Simulation summary

## tetragonal SrLi2GeS4 [#121]
PET-OMAD-S (machine-learned potential) results
elastic constant C44: 20.41 GPa
ν (Hill average): 0.284
longitudinal sound speed in the polycrystalline material: 4.809 km s⁻¹
polycrystalline transverse sound velocity: 2.643 km s⁻¹
Debye temperature from elastic constants: 321.1 K

## hexagonal molybdic anhydride [#191]
SevenNet-l3i5 (machine-learned potential) results
elastic constant C44: 44.79 GPa

## rhombohedral GaAl2TiO6 [#146]
SevenNet-l3i5 (machine-learned potential) results
elastic constant C44: 84.34 GPa
maximum zone-centre phonon frequency ω_max of the modelled cell: 666.1 cm^-1
mixing energy relative to TiAl3O6 and TiGa3O6 in the R3 structure: 7.020 meV/atom

## trigonal ordered In0.5Al0.5P0.5Sb0.5 [#156]
PET-OMat-S (machine-learned potential) results
elastic constant C44: 19.27 GPa
ν (Hill average): 0.310
theoretical Vickers hardness (Hv, empirical model): 3.172 GPa
longitudinal sound speed in the polycrystalline material: 4.179 km s⁻¹
polycrystalline transverse sound velocity: 2.192 km s⁻¹
Debye temperature from elastic constants: 240.4 K

## trigonal CuNiCo [#156]
SevenNet-0 (machine-learned potential) results
elastic constant C44: 35.43 GPa

## rhombohedral ordered Sn0.25Si0.75C [#160]
PET-OMAD-S (machine-learned potential) results
elastic constant C44: 115.9 GPa
ν (Hill average): 0.206
theoretical Vickers hardness (Hv, empirical model): 20.51 GPa
longitudinal sound speed in the polycrystalline material: 9.061 km s⁻¹
polycrystalline transverse sound velocity: 5.516 km s⁻¹
Debye temperature from elastic constants: 799.7 K

## trigonal Sn3CSi12 [#156]
PET-OMat-S (machine-learned potential) results
elastic constant C44: 40.36 GPa
maximum zone-centre phonon frequency ω_max of the modelled cell: 606.8 cm^-1
mixing energy relative to SnSi3 and CSi3 in the P3m1 structure: 12.38 meV/atom
ν (Hill average): 0.262
longitudinal sound speed in the polycrystalline material: 6.304 km s⁻¹
polycrystalline transverse sound velocity: 3.583 km s⁻¹

## trigonal ZnHgCdS3 [#156]
Stillinger-Weber (force field) results
elastic constant C44: 29.32 GPa
ν (Hill average): 0.311
longitudinal sound speed in the polycrystalline material: 4.650 km s⁻¹
polycrystalline transverse sound velocity: 2.437 km s⁻¹
Debye temperature from elastic constants: 284.9 K

## rhombohedral Ga2ScInO6 [#146]
PBEsol results
elastic constant C44: 75.88 GPa
maximum zone-centre phonon frequency ω_max of the modelled cell: 649.9 cm^-1
mixing energy relative to InGa3O6 and InSc3O6 in the R3 structure: 8.610 meV/atom
ν (Hill average): 0.322
longitudinal sound speed in the polycrystalline material: 7.060 km s⁻¹
polycrystalline transverse sound velocity: 3.620 km s⁻¹

## InBNP [R3m]
PET-OMat-S (machine-learned potential) results
elastic constant C44: 44.04 GPa
ν (Hill average): 0.270
longitudinal sound speed in the polycrystalline material: 6.475 km s⁻¹
polycrystalline transverse sound velocity: 3.635 km s⁻¹
Debye temperature from elastic constants: 498.3 K

## ZnGeN2 [R3m]
PET-MAD-S 1.6 (machine-learned potential) results
elastic constant C44: 78.64 GPa
ν (Hill average): 0.266
longitudinal sound speed in the polycrystalline material: 6.818 km s⁻¹
polycrystalline transverse sound velocity: 3.850 km s⁻¹
Debye temperature from elastic constants: 564.6 K

## tetragonal PtMnSb [#131]
SevenNet-l3i5 (machine-learned potential) results
elastic constant C44: 39.73 GPa
ν (Hill average): 0.397

## Cs2LiGaH6 [P-3m1]
PET-MAD-S 1.6 (machine-learned potential) results
elastic constant C44: 8.37 GPa
maximum zone-centre phonon frequency ω_max of the modelled cell: 1466 cm^-1
ν (Hill average): 0.231
longitudinal sound speed in the polycrystalline material: 3.084 km s⁻¹
polycrystalline transverse sound velocity: 1.825 km s⁻¹
Debye temperature from elastic constants: 237.3 K

## trigonal SnSi2Ge3 [#156]
PET-OMat-S (machine-learned potential) results
elastic constant C44: 35.00 GPa
ν (Hill average): 0.231
theoretical Vickers hardness (Hv, empirical model): 5.867 GPa
longitudinal sound speed in the polycrystalline material: 4.995 km s⁻¹
polycrystalline transverse sound velocity: 2.956 km s⁻¹
Debye temperature from elastic constants: 335.9 K

## hexagonal PbAlZr4 [#187]
EAM (force field) results
elastic constant C44: 5.79 GPa
ν (Hill average): 0.447
longitudinal sound speed in the polycrystalline material: 4.228 km s⁻¹
polycrystalline transverse sound velocity: 1.315 km s⁻¹
Debye temperature from elastic constants: 152.5 K

## tetragonal LaSH [#129]
PBE results
elastic constant C44: 44.11 GPa
ν (Hill average): 0.270
longitudinal sound speed in the polycrystalline material: 4.911 km s⁻¹
polycrystalline transverse sound velocity: 2.755 km s⁻¹
Debye temperature from elastic constants: 347.1 K